Simulation summary

Mo2OCl8 (space group C2/m, No. 12) by r2SCAN+U+rVV10 -> shortest Mo–O bond length 1.84 Å, shortest Mo–Cl bond length 2.25 Å
Na4OsN3 (space group Cc) by r2SCAN meta-GGA -> shortest Os–N bond length 1.78 Å, shortest Na–N bond length 2.33 Å